Simulation summary

We ran HISS on the point defect S_C (next to 6 Zr) in Zr₂Al₄C₅ (No. 12) (substitution level 1/15) and found that its density of states within about 0.4 eV of the Fermi energy is 0.082 states/eV per atom.
When a thin film exposing the (0001) face of Co (thickness ~10 Å, Ir replacing the outermost Co atoms) is calculated with DFT-LDA, the total magnetic moment per atom is 1.05 Bohr magnetons per atom.
We ran TM on the point defect Pt_Ni in ZnNiY₂ (No. 225) (substitution level 1/8) (remark: doubtful: it includes the strain energy of another functional's geometry) and found that its substitution energy E_sub is -1.69 eV.
We ran r²SCAN+D3(BJ)-ATM on the (100) surface of NaAg2AsO4 (I-42m) (7.4 Å film) and found that its surface energy is 0.87 J/m².
When the (1 0 0) facet of PdZr₂H₂ (No. 139) (6.3 Å thick) is calculated with HSE06 hybrid DFT, the density of states within about 0.2 eV of the Fermi energy is 0.489 states/eV per atom.
We ran rev-vdW-DF2 on a 2D slab of rhombohedral Bi₂Te₃ (3-layer slab) and found that its E_vac − E_VBM is 5.19 eV. When Bi2Te3 (R-3m) is measured, the ionisation energy is 5.3 eV (photoemission threshold).
We ran r²SCAN-L on the point defect Vac_Zr× (next to 3 C and 3 N) in Zr₃Hf₂C₂N₃ (No. 8) (30 atoms/cell) and found that its density of states within about 0.4 eV of the Fermi energy is 0.226 states/eV per atom.
When the point defect W_Ti in L12 Rh₃Ti (substitution level 1/8) is calculated with r2SCAN meta-GGA, the substitution energy E_sub is 1.21 eV.
When the point defect Ga_Sn (site 2 of 2) in PtSn₂TaSe₈ (No. 156) (dopant: Ga, 25%) is calculated with rev-vdW-DF2, the density of states within about 0.4 eV of the Fermi energy is 0.367 states/eV per atom.
When the (1 1 0) facet of Mg₂SSe (No. 122) (12.3 Å thick) is calculated with HSE06 hybrid DFT, the surface energy is 0.54 J/m².
We ran DFT (PBEsol) on a neutral Ge-on-Ru antisite in Ru4Zn2GaGe (P4/mmm) (32-atom cell) and found that its density of states within about 0.4 eV of the Fermi energy is 0.860 states/eV per atom.
We ran r2SCAN meta-GGA on the (0 1 0) facet of Ga₅Co₆Fe (No. 65) (18.1 Å thick) and found that its density of states within about 0.2 eV of the Fermi energy is 0.489 states/eV per atom, its degree of spin polarisation around E_F is 5.23 % and its largest local spin magnetic moment μ_spin is 3.028 μ_B.
We ran BEEF-vdW on the point defect Al_Ni in NiTi₃ (No. 44) (dopant: Al, 20%) and found that its density of states within about 0.4 eV of the Fermi energy is 1.213 states/eV per atom.
When V5Pd (C2/m) is calculated with r²SCAN+D3(BJ) (remark: doubtful: it includes the strain energy of another functional's geometry), the formation energy is -0.13 eV per atom.
When W₃VCN₃ (No. 156) is calculated with HSE06 hybrid DFT (remark: doubtful: it includes the strain energy of another functional's geometry), the formation energy is -0.34 eV per atom.
When Al₃Sc₄N₇ (No. 8) is calculated with r²SCAN+D3(BJ), the calculated max. energy gap near E_F is 0.943 eV and the calculated occupied-unoccupied gap is 0.943 eV.
We ran optB86b-vdW on the point defect Va_Ga× in GaV₃C₂ (No. 194) (48 atoms/cell) and found that its density of states within about 0.4 eV of the Fermi energy is 0.583 states/eV per atom.
We ran DFT (PBEsol) on RhScAs (No. 189) and found that its lowest zone-center optical phonon frequency (negative if imaginary) is 69.02 cm⁻¹.
We ran HISS on the point defect Y_In× in In₃Au₂PtY₃ (No. 157) (27 atoms/cell) and found that its density of states within about 0.4 eV of the Fermi energy is 0.397 states/eV per atom.
When Ni₆PtPdB₄ (No. 38) is calculated with HSE06 hybrid DFT, the density of states within about 0.4 eV of the Fermi energy is 0.329 states/eV per atom.
We ran r2SCAN meta-GGA on the point defect Bi_Si (site 2 of 2) in MoSi₇C₈ (No. 119) (substitution level 1/14) and found that its substitution energy E_sub is 5.66 eV.
We ran r2SCAN meta-GGA on GaRu₄Y₅ (No. 123) and found that its density of states within about 0.4 eV of the Fermi energy is 0.622 states/eV per atom.
We ran r2SCAN meta-GGA on ilmenite-type ZnGeO3 (R-3) and found that its calculated VBM–CBM gap is 3.19 eV.
When As substituting for O in Li6CoO4 (P42/nmc) (1 in 16) is calculated with AM05+U, the calculated max. energy gap near E_F is 0.805 eV and the calculated occupied-unoccupied gap is 0.600 eV.
When V₂Ni₂O₇ (No. 12) is calculated with r2SCAN meta-GGA, the a is 6.213 Å, the cell length b is 8.528 Å, the cell parameter along the c axis is 4.929 Å, the crystallographic density D_x is 4.291 g/cm³, the mean NN distance is 1.779 Å and the angle β between the conventional lattice vectors a and c is 101.0 deg.
We ran r2SCAN meta-GGA on the point defect Au_Zn in AlZn₄Cu₄ (No. 139) (substitution level 1/12) and found that its substitution energy E_sub is -0.31 eV.
We ran DFT (PBEsol) on the (1 1 0) facet of PdRuSc₂ (No. 123) (9.1 Å thick) and found that its density of states within about 0.2 eV of the Fermi energy is 0.647 states/eV per atom.
When the point defect B_C (site 2 of 2) in Si₈C₇Ge (No. 216) (substitution level 1/28) is calculated with HSE06 hybrid DFT, the calculated occupied-unoccupied gap is 0.000 eV.
When a 2D slab of VNb₃Te₈ (No. 166) (3-layer slab) is calculated with rVV10 (remark: not the ground state), the energy of cleavage is 0.47 J/m².
When Mo8Ru (I4/mmm) is calculated with r2SCAN meta-GGA, the V/N is 15.5 Å^3/atom.
When In substituting for V (6-fold site) in Mo2V2STe7 (P3m1) (1 in 6) is calculated with r²SCAN+rVV10 (remark: doubtful: it includes the strain energy of another functional's geometry), the substitution energy E_sub is 2.15 eV.
We ran PBEsol+D3 on C₃N (No. 65) and found that its calculated occupied-unoccupied gap is 0.000 eV.